Computed values

Co₂ZnSn intermetallic in P4/mmm, no. 123 / RPBE / magnetization M: 0.1 μB/atom
SrSbBi in P4/nmm, no. 129 / RPBE / N(E) within ~0.4 eV of EF: 0.394 states/eV per atom
In₃P₂As(100) surface in Imm2, no. 44, 8.3 Å thick film / HSE06@PBE / electron affinity (EA): 3.6 eV
sodium lithium niobium oxide NaLiNb₂O₆ in R3, no. 146 / PBEsol / mass density: 4.564 g/cc / avg. NN distance rNN: 1.957 Å / unit cell dimension a: 5.336 Å / unit-cell edge length c: 13.80 Å / average distance between Li and its 6 nearest neighbours: 2.205 Å / average distance between Na and its 6 nearest neighbours: 2.400 Å
BaPd₂CTe in Pmm2, no. 25, neutral vacant Te site, 30-atom cell, chemical potentials of the pure elements / PBEsol / E_form: 0.9 eV
ZrTa₃Si₂Ge₂ in Fmmm, no. 69 / PET-OMAD-S (machine-learned potential) (remark: doubtful: the cell and its end members may not have kept one structure) / enthalpy of mixing ΔH_mix from the Pmmm end members Zr₂SiGe and Ta₂SiGe: 11.53 meV per atom
HZO (HfZrO₄) in P2₁/m, no. 11 / SevenNet-l3i5+D3(BJ) (machine-learned potential) / atomic volume: 11 Å³/atom
Sc4AlN5 in C2/m / r2SCAN (remark: doubtful: it includes the strain energy of another functional's geometry) / heat of formation: -2.0 eV atom⁻¹
Mo₂SeTe₃ in P3m1, no. 156 / r2SCAN / theoretical widest band gap in the vicinity of the Fermi level: 0.700 eV / theoretical highest occupied to lowest unoccupied eigenvalue gap: 0.700 eV
indium gallium carbide InGa₃C₃ in P-6m2, no. 187, (11-20) face, 3.4 Å thick film / PET-OMat-S (machine-learned potential) / specific surface energy: 1.0 J/m2
Ag₂CuSn intermetallic in P2₁/m, no. 11, (010) face, 4.6 Å thick film / PBE (remark: doubtful: it includes the strain energy of another functional's geometry) / specific surface energy: 0.8 J/m2
cobalt copper rhodium oxide CoCuRh₄O₈ in F-43m, no. 216 / PBEsol / heat of formation: -0.7 eV atom⁻¹
L12 Pd₃Sn(111) surface in Pm-3m, no. 221, 9.2 Å thick film / r2SCAN / work function: 4.7 eV
wurtzite InN in P63mc, (10-10) surface, 15.5 Å film / PBEsol (remark: doubtful: it includes the strain energy of another functional's geometry) / specific surface energy: 1.3 J/m2
lanthanum monosilicide (LaSi) in Cmcm, no. 63, (100) face, 6.9 Å thick film / PBE / avg. NN distance rNN: 2.756 Å / separation of the film's two opposite outermost atomic planes: 4.452 Å / minimum nearest-neighbour distance: 2.392 Å
hafnium zirconium niobium nitride HfZrNbN₃ in I4mm, no. 107, (110) face, 6.7 Å thick film / r2SCAN / N(E) within ~0.2 eV of EF: 0.448 states/eV per atom